r2SCAN+rVV10 shifted to the HSE06 gap gives W3MoTe4Se4 (P3m1) a refractive index at 589 nm (across c) of 4.67 and a refractive index at 589 nm (along c) of 3.71. r2SCAN gives Zn3LaN3 (P63/mmc, No. 194) an electrons per atom (filled shells, La 5d) of 1.5, a band centre from the valence band top (filled shells, La 5d) of -3.08 eV, an electrons per atom (filled shells, La 4f) of 0.3, a band centre from the valence band top (filled shells, La 4f) of -1.97 eV, an electrons per atom (filled shells, Zn 3d) of 10 and a band centre from the valence band top (filled shells, Zn 3d) of -6.35 eV. r2SCAN predicts that Y6SiP2S3 (C2/m) has an interband ε2 (3 eV) of 6.4 and an interband ε2 (5 eV) of 6.8. HSE06 predicts that C10H14CoN8O2 (C2/m, No. 12) has a calculated least direct gap of 4.31 eV. r2SCAN gives RhLiKF6 (P312, No. 149) a nearest neighbours (Rh–F) of 1.92 Å, a nearest neighbours (Li–F) of 2.05 Å and a nearest neighbours (K–F) of 2.63 Å. r2SCAN gives GaMo5Nb6 (Immm, No. 71) a permittivity at 633 nm (ε1) of -3.2 and a permittivity at 633 nm (ε2) of 33. r2SCAN shifted to the HSE06 gap predicts that NpAc2BaN5 (Immm, No. 71) has a refractive index at long wavelengths of 2.86, an electronic permittivity of 8.17, a refractive index at 589 nm of 3.38, a birefringence at long wavelengths of 0.146, a birefringence at 589 nm of 0.141 and an onset of direct absorption at 1 per μm of 1.69 eV. r2SCAN gives Al3ScYSi2 (Cm, No. 8) a unscreened plasma energy of free electrons of 4.30 eV, a least unscreened plasma energy over polarisations of 3.90 eV, a lowest plasmon of 15.80 eV, a sunlight absorbed by an opaque piece of 41 %, a daylight through a 10 nm film of 17 % and a width of hyperbolic range of 0.00 eV. r2SCAN gives Au2Nb3Ti3 (R32, No. 155) a resistivity times mean free path along worst axis of 27.2 ×10⁻¹⁶ Ω m². r2SCAN+rVV10 gives NpHgTl2Cl8 (P2/m, No. 10) a formation energy of -1.51 eV per atom. r2SCAN shifted to the HSE06 gap predicts that TiZn2F8 (C2/m, No. 12) has a refractive index at long wavelengths of 1.59, an electronic permittivity of 2.52, a refractive index at 589 nm of 1.61, a birefringence at long wavelengths of 0.036, a birefringence at 589 nm of 0.039 and a Abbe number of 50. r2SCAN gives CuCoSc2C (P4/mmm, No. 123) a log moment slope with log volume of 7.49 and a hydrostatic bulk modulus of 126 GPa. r2SCAN predicts that Zn3AuSc2 (Pmm2, No. 25) has a reflectance (450 nm) of 45 %, a reflectance (550 nm) of 50 %, a reflectance (633 nm) of 58 % and a reflectance (650 nm) of 59 %. r2SCAN gives La3Co2Sn4 (C2/m) a field gradient Vzz (Co) of 3.03 ×10²¹ V/m², a field gradient's asymmetry (Co) of 0.55, a quadrupole coupling size (Co) of 30.8 MHz and a highest NQR line (Co) of 6.39 MHz. r2SCAN+rVV10 predicts that RbI2Br4 (Fddd, No. 70) has a calculated band gap of 0.00 eV. r2SCAN+rVV10 predicts that U3HgRb2Se8 (P1, No. 1) has a nearest neighbours (U–Se) of 2.69 Å, a nearest neighbours (Hg–Se) of 3.03 Å and a nearest neighbours (Rb–Se) of 3.39 Å.